Within r2SCAN+rVV10//rev-vdW-DF2, conversion of the ring species cyclo[CCH(O)CH2CHCHCH]* to cyclo[CCH(O)CHCHCHCH]* with release of H* onto Ru(10-11) (remark: not checked against measurements) is found to have a reaction energy E_rxn, non-interacting separate adsorbates of -0.58 eV.